Simulation summary

According to optB88-vdW, In5Pd11 (No. 10) has a density of states within about 0.4 eV of the Fermi level of 0.403 states/eV per atom. At the OFR2 level, Sc4AgAuHgAl (C2/m) shows a density of states within about 0.4 eV of the Fermi level of 0.766 states/eV per atom. At the PBEsol level, AlCr2C (No. 160) shows a density of states within about 0.4 eV of the Fermi level of 0.864 states/eV per atom. According to r2SCAN, FeSi2 (P4/mmm) has a density of states within about 0.4 eV of the Fermi level of 0.392 states/eV per atom. According to LDA, Cu3Ag17 (No. 1) (remark: doubtful) has a density of states within about 0.4 eV of the Fermi level of 0.245 states/eV per atom. At the r2SCAN level, a neutral Pt monovacancy (V_{Pt}) (next to 5 Mg and 3 Zr) in Pt3ZrMg2 (No. 164) (cell size N_atoms = 36) shows a density of states within about 0.4 eV of the Fermi level of 0.452 states/eV per atom. At the MS-B86bl level, Y8C3NSe4 (No. 166) shows a density of states within about 0.4 eV of the Fermi level of 0.167 states/eV per atom. At the r2SCAN level, Ti11Sb5 (No. 5) shows a density of states within about 0.4 eV of the Fermi level of 0.945 states/eV per atom. At the HSE06 level, NiCoZr2Sb2 (No. 122) shows a density of states within about 0.4 eV of the Fermi level of 0.347 states/eV per atom. According to HSE06+D3(BJ), Pt5S5Se3Te2 (P3m1) has a density of states within about 0.4 eV of the Fermi level of 0.187 states/eV per atom. At the AM05 level, AgTi4C3 (No. 194) shows a density of states within about 0.4 eV of the Fermi level of 0.459 states/eV per atom. According to HSE06, VWMoRu (F-43m) has a density of states within about 0.4 eV of the Fermi level of 0.751 states/eV per atom. At the r2SCAN+rVV10 level, AgPd3Ca2 (No. 166) shows a density of states within about 0.4 eV of the Fermi level of 0.390 states/eV per atom. According to LDA, a Ge-on-Sb substitution (Ge_{Sb}) in PtBa6Sb2 (No. 157) (substituted fraction x = 1/6) has a density of states within about 0.4 eV of the Fermi level of 0.802 states/eV per atom. At the PBEsol level, Ni6PdCo5 (No. 65) shows a density of states within about 0.4 eV of the Fermi level of 1.152 states/eV per atom, a spin polarisation near the Fermi level of -68.59 % and a largest spin moment on one atom of 1.824 μB. At the r2SCAN level, an Au-on-Fe substitution (Au_{Fe}) (next to 8 Al and 4 Fe) in Al4Fe3 (No. 12) (with 11.1% gold) shows a density of states within about 0.4 eV of the Fermi level of 0.377 states/eV per atom, a spin polarisation near the Fermi level of -35.47 %, a net spin moment of the cell of 15.22 μB and a largest spin moment on one atom of 2.229 μB. According to OFR2, a N-on-O substitution (N_{O}) (next to 2 Ta) in TiTa2Sr3O9 (No. 164) (with 3.7% nitrogen) has a density of states within about 0.4 eV of the Fermi level of 0.215 states/eV per atom. According to PBEsol, Sb substituting for Ge in Mg3PtAl3Ge2 (P-62m) (1 in 6) has a density of states within about 0.4 eV of the Fermi level of 0.188 states/eV per atom. At the HSE06 level, a neutral La-on-Al antisite in LaScAl2 (Fm-3m) (64-atom cell) shows a density of states within about 0.4 eV of the Fermi level of 0.380 states/eV per atom. According to optB86b-vdW, S substituting for O in IrO2 (P42/mnm) (1 in 16) has a density of states within about 0.4 eV of the Fermi level of 0.471 states/eV per atom. At the PBEsol level, Zn substituting for Au in Pt9AuCu2 (P4/mmm) (1 in 4) shows a density of states within about 0.4 eV of the Fermi level of 0.862 states/eV per atom. At the r2SCAN level, NbTiO4 (No. 51) shows a density of states within about 0.4 eV of the Fermi level of 0.329 states/eV per atom, a spin polarisation near the Fermi level of 73.34 % and a largest spin moment on one atom of 0.324 μB. At the HSE06 level, GaScCa (No. 129) (remark: doubtful: the average over energy may be far from the value at the Fermi level itself, and can even change the other way) shows a density of states within about 0.4 eV of the Fermi level of 0.414 states/eV per atom. At the N12 level, a neutral Au monovacancy (V_{Au}) (site 3 of 3) in Cu6Au5Ni (No. 65) (cell size N_atoms = 36) shows a density of states within about 0.4 eV of the Fermi level of 0.339 states/eV per atom.